Simulation summary

When LaNiO₆Br (P312) (all spins aligned parallel) is calculated with PBEsol+SOC, the max. atomic spin moment ms is 1.446 μ_B and the largest absolute orbital contribution to an atom's magnetic moment is 0.091 μ_B.

When ReTe₂Cl₁₂ (P1̄) (+1.2% uniaxial strain parallel to [001]) is calculated with B1WC, the max. atomic spin moment ms is 2.405 μ_B.

When NiCN₂ (nickel cyanamide) (P6₃/mmc) (in the unit cell of PbCN₂) is calculated with r²SCAN, the max. atomic spin moment ms is 1.607 μ_B.

We ran r2SCAN+rVV10 on ZnCrF₆ (zinc chromium fluoride) (R3̄) and found that its max. atomic spin moment ms is 1.730 μ_B.

We ran HSE06+D3(BJ) on TiBrI2 (Ama2) (+1% uniaxial strain along [010]) and found that its max. atomic spin moment ms is 0.929 μ_B.

We ran r²SCAN on RbCaVI₂Cl₄ (C2) (magnetic ordering: ferromagnetic) and found that its max. atomic spin moment ms is 1.886 μ_B.

When VNbO₄ (vanadium niobium oxide) (P4̄2₁m) is calculated with LDA+U, the max. atomic spin moment ms is 1.820 μ_B.

When CaRuO₄ (calcium ruthenium oxide) (I4₁/amd) is calculated with vdW-DF2, the max. atomic spin moment ms is 0.971 μ_B.

We ran TASK on Cd₃MnTe₄ (cadmium manganese telluride) (R3m) (spins antiparallel between neighbouring (101̄0) planes) and found that its max. atomic spin moment ms is 4.536 μ_B.

When CuF3 (C2/m) is calculated with HSE06+D3(BJ), the max. atomic spin moment ms is 1.185 μ_B.

When CrHfF₆ (chromium hafnium fluoride) (I4/mmm) is calculated with r²SCAN, the max. atomic spin moment ms is 3.124 μ_B.

We ran HSE06 on SrVF₆ (strontium vanadium fluoride) (R3̄m) (spins antiparallel between neighbouring (101̄0) planes) and found that its max. atomic spin moment ms is 0.957 μ_B.